First-principles data

crystal, space group, method, remark, formation energy [eV/atom]
CsAuF4, Immm, BEEF-vdW, -, -1.90
VAl, P21/m, RPA@r2SCAN, -, -0.26
TaPtAl, "F-43m, No. 216", mBEEF, -, -0.83
Ag2CdGeCl6, "R3, No. 146", PBEsol, -, -0.75
Nb2W2C3, R3m, HSE06, doubtful: it includes the strain energy of another functional's geometry, -0.31
CsScSe2, "R-3m, No. 166", LDA, doubtful: it includes the strain energy of another functional's geometry, -1.63
YIn2AlN4, "Pm, No. 6", AM05, doubtful: it includes the strain energy of another functional's geometry, -0.77
CaAuGa6, "P4/mmm, No. 123", optB86b-vdW, doubtful: it includes the strain energy of another functional's geometry, -0.32
GaIn2BP4, Pm, PBEsol, -, -0.14
W2CuPt, "P4/mmm, No. 123", LDA, -, 0.07
LiAgBiAsO6, "R3, No. 146", r2SCAN, -, -1.13
Sr2PtPd3, "R-3m, No. 166", OFR2, -, -0.69